Simulation summary

When the aqueous cleavage of the Y-O bond of Y(OH)2(H2O)-OSi(OH)3 (a cluster model of a silicate of Y) by acid hydrolysis with H3O⁺ (3 further explicit waters, etchant at 1 mol/L, hydrolysis) is calculated with r²SCAN-D4/SMD//B3LYP-D4 (remark: this method missed its lab check; the change with temperature is unreliable; the metal has fewer neighbors than in many solids, so may react far more easily than its film; the metal may hold too few waters; ωB97M-V's barriers on metals are below measured ones; forms with a further bridge, which can be much lower, were left out), the log10 k (Eyring, per bond, k in s⁻¹, 80 °C, 1 M etchant) is 8.1 and the log10 k (Eyring, per bond, k in s⁻¹, 160 °C, 1 M etchant) is 8.8.
When an O atom (neighbours Ga at 1.87 Å (which has 4 O), Zn at 1.95 Å (4 O), Zn at 1.95 Å (3 O), Zn at 2.22 Å (5 O); 3.2 Å from the defect) at an O vacancy (charge +1; the missing O was bonded to 1 In and 2 Zn; nearest metals Zn at 1.9 Å, Zn at 2.0 Å, In at 2.7 Å, Ga at 3.6 Å and Zn at 3.6 Å) in amorphous InGaZnO$_{4}$ cooled from the melt at 270 K/ps is calculated with LAK on r²SCAN geometries (remark: a learned potential made the glass; this form is never the stable one in HSE06), the s-orbital spin population in the atom's PAW sphere is 0.004 electrons and the n$_{p}$↑ − n$_{p}$↓ within the atomic PAW sphere is 0.028 electrons.
We ran detailed balance with unit sticking on RPBE//rev-vdW-DF2 on MoH2Cp2 adsorbed on Mo(111) (remark: the same calculation in rev-vdW-DF2 missed its lab check on binding energies; some starts fell apart, so it may be short-lived) and found that its log10 of the rate constant for desorption in s⁻¹ at 200 °C is 2.0, its log10 of the rate constant for desorption in s⁻¹ at 300 °C is 4.8 and its log10 of the rate constant for desorption in s⁻¹ at 400 °C is 6.7.
When the Σ13(320) symmetric tilt grain boundary about the [001] axis in fcc aluminum is calculated with RPBE (remark: the same calculation in r2SCAN missed its lab check), the grain boundary energy is 0.437 J m-2.
When adsorbed H atom on Si-precovered Ir(111), Si precoverage 16.5 × 10¹⁴ cm⁻² (1.03 nm² cell) is calculated with optB88-vdW//rev-vdW-DF2 (remark: the same calculation in rev-vdW-DF2 missed its lab check on clean surfaces; the layer has a lower arrangement that the search missed; the layer is metastable), the reaction energy of formation from gaseous H$_{2}$ is -0.62 eV and the change in E$_{ads}$ with respect to the pristine surface (positive = less strongly bound) is -0.15 eV.
We ran DFT-r2SCAN on the O-site N dopant in a-Ga$_{2}$O$_{3}$ (at an O site originally bonded to Ga at 1.83 Å, Ga at 1.90 Å, Ga at 1.93 Å, Fermi level at the conduction band minimum, against ½N2 and ½O2) (remark: a learned potential made the glass; not checked against measurements, and a related check on crystals missed; one site in one model) and found that its E$_{f}$ (q = +1) is 6.13 eV and its E$_{f}$ (q = -1) is 3.46 eV.
When interstitial N at the (111) twin boundary in MnP-type NiSi (0.88 solute atoms per nm²) is calculated with PBEsol + Landauer transport (remark: the same calculation in r2SCAN missed its lab check on pure metals' clean boundaries; may not be converged), the Δγ$_{GB}$ (specific resistance change from the clean GB) is -0.040 fΩ m², the Sharvin-corrected specific resistance is 1.43 fΩ m², the mean probability of electron backscattering at the interface is 47.1 % and the Landauer conductance per unit area is 0.3287 ×10¹⁵ S/m².
We ran RPBE//rev-vdW-DF2 on B$_{13}$N$_{2}$ [R$\bar{3}$m] (remark: has imaginary modes; only collinear orders in a small cell were searched) and found that its net moment m per formula unit is 0.99 μB and its largest atom-resolved magnetic moment is 0.41 μB.